DFT results

Within DFT (PBEsol), the Au2Tm (001) surface (#139) (film 4.5 angstroms in thickness) is found to have an average nearest-neighbor distance of 3.016 Å, a slab thickness between the outermost nuclei of 3.087 Å and a minimum interatomic distance of 3.016 Å.
The (11-20) surface of Ga3Al2N3P2 (R3m) (6.8 Å film) was studied in HSE06 hybrid DFT, where its computed Eg equals 1.8 eV.
Within r2SCAN+D3(BJ), the (100) surface of Rb2AsOF5 (I4mm) (11.8 Å film) is found to have an E_surf of 0.3 J/m^2.
the ZnNiCe (10-10) surface (#189) (film 17.8 angstroms in thickness) was studied in DFT (PBEsol), where its total magnetic moment per atom equals 0.1 μB/atom.
Within HSE06 hybrid DFT, the GeSiC (100) surface (#119) (film 8.3 angstroms in thickness) (remark: doubtful: it includes the strain energy of another functional's geometry) is found to have an E_surf of 1.5 J/m^2.
Pd4LiSr2Sb3 (#115) was studied in PET-OMAD-S (machine-learned potential), where its volume per atom equals 22 Å^3/atom.
Within r2SCAN meta-GGA, neutral antisite Sn on the Nb sublattice in SnNiNb (#194) (36-atom host supercell) is found to have an average DOS within approximately ±0.4 eV of the Fermi level of 0.680 states/eV per atom.
The (010) surface of Cs2PdS2 (Immm) (11.0 Å film) was studied in DFT-LDA, where its electron affinity (EA) equals 3.3 eV.
Within r2SCAN+D3(BJ), a sheet of Hf2TiS5Se (Cm) (1 layer) is found to have a valence band maximum below the vacuum level of 6.3 eV.
the Cu2Ag7 (10-11) surface (#148) (film 8.3 angstroms in thickness) was studied in r2SCAN meta-GGA, where its average DOS within approximately ±0.2 eV of the Fermi level equals 0.275 states/eV per atom.
A (001)-oriented film of PbBa4At4 (around 11 Å in thickness, indices relative to the ordered structure's axes) was studied in HSE12, where its computed Eg (direct) equals 0.966 eV.
Within HSE06 hybrid DFT, Si replacing Sb (next to 4 Ga) in ordered In0.5Ga0.5P0.5Sb0.5 (#115) (1 of 8 replaced) (remark: doubtful) is found to have a net magnetic moment of the simulation cell (spin only) of 0.500 μB and a largest local spin magnetic moment μ_spin of 0.158 μB.
Within r2SCAN meta-GGA, ordered Sn0.2Ge0.8S0.2Te0.7Se0.1 (#6) is found to have a hole conductivity effective mass (directional harmonic mean) of 0.055 m₀.
Within LMBJ, S replacing O (4-fold site) in PdMg2O4 (#65) (6.25% S doping) is found to have a computed largest energy gap near the Fermi level of 2.439 eV and a computed gap between the highest occupied and lowest unoccupied levels of 2.439 eV.
A neutral Ag vacancy in AgVF6 (C2/m) (32-atom cell) was studied in mBEEF, where its net magnetic moment of the simulation cell (spin only) equals 1 μB and its largest local spin magnetic moment μ_spin equals 0.286 μB.
Within r2SCAN meta-GGA, MoTi2C3 (#62) is found to have an E_f of -0.7 eV/atom.
Within HISS+SOC, the BiHfMg (100) surface (#129) (film 10.8 angstroms in thickness) is found to have a work function Φ of 4.0 eV.
BiAuMgTe3 (#11) was studied in r2SCAN meta-GGA, where its average DOS within approximately ±0.4 eV of the Fermi level equals 0.236 states/eV per atom.
A neutral Ti vacancy (next to 3 N) in Ti4BN2 (#63) (pure-element reservoirs, 42-atom supercell) was studied in r2SCAN+D3(BJ) (remark: doubtful: it includes the strain energy of another functional's geometry), where its E_f equals 4.5 eV.
Within DFT (PBEsol), the (010) surface of orthorhombic Cu2GeSe3 (Imm2) (17.5 Å film) is found to have an E_surf of 0.3 J/m^2.
Within r2SCAN meta-GGA, a neutral Zr-on-Hf antisite in Hf3Zr3NiSb2 (P31m) (27-atom cell) is found to have an average DOS within approximately ±0.4 eV of the Fermi level of 0.659 states/eV per atom.
The (110) surface of B2CS (I-42d) (5.8 Å film) was studied in MVS, where its valence band maximum below the vacuum level equals 5.6 eV.
NbTaCSe2 (#8) was studied in HSE06+D3(BJ), where its average DOS within approximately ±0.4 eV of the Fermi level equals 0.168 states/eV per atom and its ΔH_mix relative to Nb2CSe2 (R-3m) and Ta2CSe2 (R-3m) equals -4.440 meV atom⁻¹.
SnMnMg (#129) was studied in GAM, where its average DOS within approximately ±0.4 eV of the Fermi level equals 0.570 states/eV per atom, its spin polarisation in the vicinity of the Fermi level equals -39.41 % and its largest local spin magnetic moment μ_spin equals 3.803 μB.